[ωB97X-D3(BJ)] gaseous styrene⁺, doublet, cation of: styrene: highest Hirshfeld spin population among the CH groups = 0.24, Hirshfeld Nα − Nβ for the C atom bearing no H = 0.15